Simulation summary

compound & symmetry & case & method & remark & minimum S–S nearest-neighbor distance [Å] & minimum S–Al nearest-neighbor distance [Å] & minimum Al–Al nearest-neighbor distance [Å] \\
\hline
Al & Fm-3m & randomly placed S atoms on Al sites, 5.8 per 100 lattice sites & PBEsol & many defects may have changed form on relaxing & 2.94 & 2.31 & 2.66 \\